Simulation summary

[PBEsol ΔSCF on r2SCAN+rVV10 geometries] amorphous InGaZnO4 bearing 6.9 OH groups per square nanometer, Zn atom (bonded to 2 O of the surface) of the adsorbed product of the step O-H* + O-ZnEt* → (O)2Zn* + C2H6 (earlier: ZnEt2 binds at O-H and loses Et as C2H6), coverage 0.86 per nm² (remark: its lab check passed, but had no case like this; one small patch, and a learned potential made the glass; the surface is metastable, as it has a lower form; its calibration, in a metal, may not carry over; the product may have lower forms): Zn 2p3/2 core-electron binding energy (CEBE) from the adsorbate-free substrate's vacuum level on a scale anchored to one measured line = 1027.50 eV
[HSE06 ΔSCF on r2SCAN+rVV10 geometries] clean wurtzite ZnO(10-10), surface Zn atom (bonded to 3 O, and to N of the adsorbate; level with the adsorbate-free surface's top heavy atom; Zn-O 1.91 to 2.01 Å, Zn-adsorbate N 2.04 Å) beside the adsorbed product of the step Hf(NMe2)4 → Hf(NMe2)3* + NMe2*, coverage 0.75 per nm² (remark: its lab check passed, but had no case like this; its calibration, in a metal, may not carry over; the product may have lower forms): Zn 2p3/2 core-electron binding energy (CEBE) from the adsorbate-free substrate's vacuum level on a scale anchored to one measured line = 1026.13 eV